{"formula": "an O vacancy with added NH near the interface of amorphous SiO2 on amorphous InGaZnO4 (model 2)", "case": "2.3 Å into the amorphous InGaZnO4 from interface 1", "xc": "HSE06", "remark": "one site in one model; the passivant doesn't stay bonded at the defect; the defect moves or rebonds away from this site; includes a wider rearrangement of the stack; an unsure charge correction; this method missed its lab check", "(+6/+5) charge transition level above the a-InGaZnO₄ VBM [eV]": 1.08, "(+5/+2) charge transition level above the a-InGaZnO₄ VBM [eV]": 1.56, "(+5/0) charge transition level above the a-InGaZnO₄ VBM [eV]": 1.57}
{"formula": "(CH₃)₃CNH₂(ads) on Rh(111) with an initial EtCp coverage of 1.9 per nm²", "case": "supercell area of 1.57 nm²", "xc": "optB88-vdW//rev-vdW-DF2", "remark": "the same calculation in rev-vdW-DF2 missed its lab check on clean surfaces; the clean surface's cell may differ in width", "coverage-induced change in adsorption energy from the clean surface (positive if weaker) [eV]": 0.21}
{"formula": "cubic diindium trioxide", "case": "C on the O site (C(O)), net magnetization 1 μB (q = +5), 0 μB (q = +4), metastable geometry for q = +4", "xc": "HSE06", "remark": "it has rearranged away from the named sites; one charge is never the lowest (negative U); the same atoms are lower as another defect; an unsure charge correction", "ΔQ (+5/+4) [amu^½ Å]": 4.59, "maximum ionic displacement between the +5 and +4 charge states [Å]": 0.31}
{"formula": "α-cristobalite SiO2(101) with 4.9 single silanols per nm²", "case": "band of the bend of OH bonded to Si (mixed with the Si-O stretch of OH bonded to Si; motion of the slab's own bonds; 5 modes per cell) at the reacting site after the step O-MoOCl3* + NH3 → O-MoOCl2(NH2)* + HCl (earlier: MoOCl4 binds at O-H and loses Cl as HCl), 1.6 nm² cell", "xc": "r2SCAN+rVV10", "remark": "not checked against measurements; the product may have lower forms", "IR intensity per cell with the field normal to the surface [km/mol]": 85}